Simulation summary

D019 Fe3Ge (space group #194), Pb dopant on a Ge site, 25% Pb | HISS (remark: doubtful: the cells may be in different spin or electronic states, so their differences needn't come from the stated change) | D(E) averaged from about 0.4 eV below to about 0.4 eV above E_F: 0.339 states/eV per atom | spin polarization near the Fermi level: -33.15 % | cell spin magnetic moment: 35.38 μB | maximum local spin moment: 3.149 μB
ScPt2Si (space group #63) | PET-OMAD-S (machine-learned potential) | volume: 15.6 Å3/atom
Mo2Ru3Ni (space group P-6m2) | HSE06 (remark: doubtful: it includes the strain energy of another functional's geometry) | heat of formation: 0.11 eV atom⁻¹
Ba2Pd6GaAl (space group R-3), (11-20) surface, 6.6 Å film | HISS | WF: 3.52 eV
Ru4Ni3PtAl8 (space group #139) | SevenNet-l3i5 (machine-learned potential) | compression modulus: 187 GPa
(0001) Ta2W5 surface (space group #166), 19.3 Å film | LDA | D(E) averaged from about 0.2 eV below to about 0.2 eV above E_F: 0.635 states/eV per atom
Hf4C2AsS (space group P-6m2), (11-20) surface, 5.0 Å film | PBEsol | surface energy: 2.51 J/m2
Ca2YAl9 (space group #166), neutral Al-site vacancy (site 1 of 3), 48-atom cell | HISS | D(E) averaged from about 0.4 eV below to about 0.4 eV above E_F: 0.344 states/eV per atom
(10-10) Cs2LaAgI6 surface (space group #164), 7.2 Å film | r2SCAN | E_vac − E_VBM: 5.27 eV
Ti2Sn (space group #194), Lu dopant on a Ti site (11-fold site), 8.33% Lu | PBEsol (remark: doubtful: the average over energy may be far from the value at the Fermi level itself, and can even change the other way) | D(E) averaged from about 0.4 eV below to about 0.4 eV above E_F: 0.992 states/eV per atom
(10-10) MgPb2Se3 surface (space group #164), 7.2 Å film | HSE12 | E_vac − E_VBM: 5.32 eV
Ba2Mg2PbGe (space group #74) | LDA | volume: 29.6 Å3/atom